{"formula": "bare amorphous InGaZnO4", "case": "surface O atom (bonded to Ga, In and Zn; 2.5 Å below the adsorbate-free surface's top heavy atom) beside reacted ZnEt2 (split into C2H5Zn (on O) and C2H5 (on In)), coverage 0.86 per nm²", "xc": "r2SCAN+rVV10", "remark": "one small patch, and a learned potential made the glass; other products may be lower", "interatomic distance between bonded O and Ga atoms [Å]": 1.89, "interatomic distance between bonded O and In atoms [Å]": 2.04, "interatomic distance between bonded O and Zn atoms [Å]": 2.09}